Calculated properties

r2SCAN+rVV10 gives a neutral selenium monovacancy (VSe) in monoclinic Ag2HgSnTe2Se2 (space group C2) a change in net magnetic moment per vacancy of 0.00 μ_B.
HSE predicts that a neutral oxygen monovacancy (VO) in monoclinic lanthanum(III) tungstate (La2W3O12) (space group C2/c) has a change in net magnetic moment per vacancy of 0.00 μ_B.
r²SCAN gives a neutral niobium monovacancy (VNb) in ferroelectric LN a change in net magnetic moment per vacancy of 1 μ_B.
r²SCAN gives a neutral palladium monovacancy (VPd) in tetragonal Gd2Pd2In (space group P4/mbm) a change in net magnetic moment per vacancy of 0.00 μ_B.
r²SCAN predicts that a neutral Ba vacancy in BaSr2(PO4)2 (space group R-3m) has a change in net magnetic moment per vacancy of 2 μ_B.
r²SCAN predicts that a neutral aluminum monovacancy (VAl) in rhombohedral AlGeSe (space group R-3m) has a change in net magnetic moment per vacancy of 0.00 μ_B.
r²SCAN predicts that a neutral oxygen monovacancy (v_O) in tetragonal scheelite bismuth orthovanadate has a change in net magnetic moment per vacancy of 2 μ_B.
r²SCAN gives a neutral tin monovacancy (VSn) in tetragonal Ru2Sn3 (space group I-42m) a change in net magnetic moment per vacancy of 0.00 μ_B.
r2SCAN+U gives a neutral O vacancy in NaMn6(P3O10)(P2O7)2 (space group P21/m) a change in net magnetic moment per vacancy of 0.00 μ_B.
r2SCAN+rVV10 predicts that a neutral tellurium monovacancy (VTe) in tetragonal AcBiTe (space group I4/mmm) has a change in net magnetic moment per vacancy of 0.00 μ_B.
r2SCAN+rVV10 predicts that a neutral S vacancy in Ag2CdSnTe3S (space group Cm) has a change in net magnetic moment per vacancy of 0.00 μ_B.
r2SCAN+rVV10 gives a neutral silver monovacancy (VAg) in orthorhombic Ag2SiSeS2 (space group Cmc21) a change in net magnetic moment per vacancy of 0.00 μ_B.
r²SCAN predicts that a neutral tin monovacancy (VSn) in ilmenite cadmium metastannate has a change in net magnetic moment per vacancy of 0.00 μ_B.
r2SCAN+rVV10 gives a neutral indium monovacancy (VIn) in triclinic In3AsSe6 (space group P-1) a change in net magnetic moment per vacancy of 0.00 μ_B.
r²SCAN predicts that a neutral oxygen monovacancy (VO) in monoclinic Sr2CaIrO6 (space group P21/c) has a change in net magnetic moment per vacancy of 1.06 μ_B.
r²SCAN predicts that a neutral O vacancy in Ag4SiO4 (space group P42/n) has a change in net magnetic moment per vacancy of 0.00 μ_B.